First-principles data

WC run on Ba2Pd4BiAs3 (#107) finished: average DOS within approximately ±0.4 eV of the Fermi level = 0.530 states/eV per atom
rSCAN run on titanium monohydride (TiH) (#225), neutral Ti-site vacancy, 54-atom supercell finished: average DOS within approximately ±0.4 eV of the Fermi level = 0.770 states/eV per atom
PBEsol run on TaNbN2 (#38), neutral Nb antisite on the Ta site, (11-20)-oriented, in-plane biaxial strain of +3%, supercell size 32 atoms finished: average DOS within approximately ±0.4 eV of the Fermi level = 0.195 states/eV per atom
r2SCAN run on Sn3Ge5 (R3), Al substituting for Ge (next to 4 Ge), 1 in 20 finished: average DOS within approximately ±0.4 eV of the Fermi level = 0.263 states/eV per atom